DFT results

[PET-OMAD-S (machine-learned potential)] Nb4ZnSi (P4/mcc): Hill shear modulus = 76.63 GPa, VRH-averaged elastic modulus E = 198.6 GPa, elastic stiffness coefficient c11 = 241.7 GPa, elastic stiffness coefficient c12 = 119.3 GPa, elastic stiffness coefficient c13 = 131.6 GPa, elastic stiffness coefficient c33 = 212.2 GPa
[rev-vdW-DF2] C40 tantalum disilicide, Au_{Ta} defect, 5.56% Au substitution: DOS within ~0.4 eV of E_F = 0.305 states/eV per atom